Calculated properties

crystal	symmetry	system	functional	remark	result
cyclo[CH(SiI2)CHCHCHCH]* → cyclo[CH(SiI)CHCHCHCH]* + I* on the Si-terminated HfSi(210) surface (b < c < a setting)	-	-	RPBE//rev-vdW-DF2	not checked against measurements	reaction energy for separately adsorbed reactants and products -0.38 eV
bare Cu(111)	-	surface Cu atom (bonded to 9 Cu, and to N of the adsorbate; 0.2 Å above the adsorbate-free surface's top heavy atom; one of 3 alike) beside reacted Sn(NMe2)4 (split into C6H18N3Sn (on Cu) and C2H6N (on Cu)), coverage 0.67 per nm²	PBEsol ΔSCF on r²SCAN+rVV10 geometries	its lab check passed, but had no case like this; other products may be lower	Cu 2p3/2 BE (vs. E_F, one-point calibration to experiment) 932.48 eV; Cu 2p3/2 core-level shift with respect to the substrate line -0.33 eV
wurtzite GaN	P63mc	vacancy of Ga next to interstitial F, net spin 2 μB at charge 0 and 1 μB at charge -1	HSE06	the same atoms are lower as another defect; the spin is unsure	(-/0) level relative to the valence band maximum 1.58 eV; (-/0) level's depth below the conduction band minimum 1.63 eV
isolated Au(ads) at step B (triangular microfacet) of Ir(111)	-	-	transition-state theory on RPBE with r²SCAN+rVV10's prefactor	the same calculation in r2SCAN+rVV10 missed its lab check on barriers; only a scale, as the barrier is under 3 kT	rate constant k(400 °C) per path for terrace hops 1.2e+11 s⁻¹
hydroxylated α-cristobalite SiO2(101) (single silanols, 4.9 OH/nm²)	-	band of the bend of OH bonded to Si (mixed with the bend of CH bonded to two C and Hf; Si-O stretch of OH bonded to Si; the lower in wavenumber of 2 such; one mode per cell) at the reacting site before the step O-Hf(C5H5)2Cl* + H2O → O-Hf(C5H5)2(OH)* + HCl (earlier: HfCp2Cl2 binds at O-H and loses Cl as HCl), computational cell 1.6 nm² in area	r²SCAN+rVV10	such values missed their lab check in r2SCAN+rVV10	harmonic frequency 883 1/cm
ferroelectric orthorhombic HfO2	-	H–Sc complex (H_i–Sc_Hf), charge -2, C1 symmetry, local vibrational mode: the 2nd highest of 3	r²SCAN	-	harmonic frequency shift on replacing the defect's hydrogen with deuterium -383.7 1/cm; harmonic H/D frequency ratio with the defect's H replaced by D 1.389
HF-modified (3.4 nm⁻²) reconstructed a-Si3N4 surface with NH2 and NH	-	recoil ejection of SiF(NH2) from the surface, recoil group: whole SiF(NH2), direction: outward normal, Si-N bonds to surface: 2, depth of group's Si below highest atom: 2.02 Å, cell: 1.16 nm², temperature: 0 K	r²SCAN+rVV10 on r²SCAN geometries	not checked against measurements; a learned potential made the glass	energy to remove a neutral SiF(NH2) fragment to infinity without any relaxation 8.89 eV
GeS2 (amorphous)	-	reaction Ge-S + H2 → Ge-H + H-S of one molecule with one Ge-S bond, avg. over 3 typical bond sites	r²SCAN on r²SCAN+rVV10 geometries	barely checked against measurements; a learned potential made the glass; probably about 0.2 eV too low, to judge by coupled cluster on molecules	energy of the transition state with respect to the separated reactants (free molecule and glass) 2.13 eV; reaction barrier measured from the molecule's most stable state beside the bond 2.01 eV
surface reaction CH3CH2OH(ads) + Br(ads) → CH3CH2O(ads) + HBr(ads) on Mo(110) bearing 5.3 preadsorbed Br per nm²	-	slab area 1.12 × 10⁻¹⁴ cm² per cell	harmonic transition-state theory on optB88-vdW//rev-vdW-DF2	the same calculation in rev-vdW-DF2 missed its lab check on clean surfaces' barriers; the layer rearranges into a higher form than its reference, and a lower one may exist	log10 of the site-normalized forward rate constant in s⁻¹ at unit coverages, 200 °C 1.9; log10 of the site-normalized forward rate constant in s⁻¹ at unit coverages, 300 °C 3.6; log10 of the site-normalized forward rate constant in s⁻¹ at unit coverages, 400 °C 4.9; log10(k_rev/s⁻¹) at 300 °C, per site at unit coverages 10.3
zinc-blende GaP	F-43m	Ag on Ga's site	HSE06	may be too deep	FWHM at 300 K of the luminescence from electron capture by a centre of charge -1 0.22 eV
cubic RuAl	Pm-3m, no. 221	Re dopant on an Al site	optB86b-vdW on r²SCAN geometries	not checked against measurements	Re impurity formation energy, referenced to bulk Re and bulk Al 1.02 eV
monoclinic Ga2O3	-	N–Li complex (N_O–Li_Ga), charge +1, spin 1, on the Ga site with 4 O at a mean 1.84 Å and the O site with 3 Ga at a mean 1.91 Å, about C1 symmetry, nucleus: O with 3 Ga at 1.84 to 1.92 Å, 2.61 Å from the atom with the most spin	HSE06	-	p-orbital spin population in the atom's PAW sphere 0.020 electrons
decomposition of surface-bound CH3CHCHC to surface-bound CH2CHCHC and hydrogen adatom on Co(0001)	-	-	rev-vdW-DF2	this method missed its lab check	activation energy from the adsorbed reactant 0.37 eV
Ru/o-ZrO2/Ru stack in short circuit ((111)-oriented Pca2_1 film, (0001)-oriented metal)	-	6 cation planes thick, hcp Ru strained to fit the film, abrupt single-domain model, polarization counted from cubic fluorite, with 1/2 O removed and 1/2 F added for each outermost cation at its top interface, polarized away from the top interface, at the interface that the polarization points away from	r²SCAN+rVV10	not checked against measurements	areal number density of film F to electrode Ru contacts 2.2 per nm²; smallest interatomic separation between film-side F and electrode-side Ru 2.09 Å; ⟨d⟩ of F(film)–Ru(electrode) contacts 2.09 Å; areal number density of film O to electrode Ru contacts 6.6 per nm²; smallest interatomic separation between film-side O and electrode-side Ru 2.09 Å; ⟨d⟩ of O(film)–Ru(electrode) contacts 2.26 Å
pristine InAs(110) surface	-	etch step (*As)2(*AsH)InF → the surface without it + InF(g) (InF leaving; once the site has reacted with 1 HF), periodic surface cell, 1.57 nm² in area	r²SCAN+rVV10	it's only for a move to another site; the saddle may be that of another motion	QTAIM charge of the reacting In atom in the transition state 0.95 e
HfSSe (S-Hf-Se from the bottom) on ZrS2 bilayer in AbC BcA stacking	-	anion positions in capital letters, lowest plane first, strained to remove the lattice mismatch	r²SCAN+rVV10	not checked against measurements	stacking energy relative to AbC AbC 20.78 meV per unit cell; vertical separation between the closest atomic planes of neighboring layers 3.140 Å; potential step (top vacuum minus bottom vacuum) -38.2 mV; interlayer shear frequency ω_S in the rigid-layer model 11.6 1/cm; interlayer breathing mode frequency in the rigid-layer approximation 33.0 1/cm; interlayer charge transfer (electrons moved from the lower to the upper layer) -0.41 ×10¹² cm⁻²